Calculated properties

SrIrPtSn<sub>2</sub>(001) surface [P4/nmm], Sn termination above 2 Pt by DFT (r2SCAN) => work function 4.47 eV
rhombohedral perovskite BiAlO<sub>3</sub>, point defect Al<sub>i</sub>, defect formation energy minimized over growth conditions by r2SCAN with HSE06 band edges (remark: further charges may be stable) => formation energy with Fermi level in mid gap 3.84 eV